Calculations on the lanthanum(III) selenide(110) surface [P21/m] (t_film = 11.3 Å) with OFR2 yield an EA of 4.07 eV.
Calculations on the (11-20) surface of Ba2PdSe [R-3m] (6.8 Å film) with hybrid DFT (HSE06) yield an EA of 2.50 eV.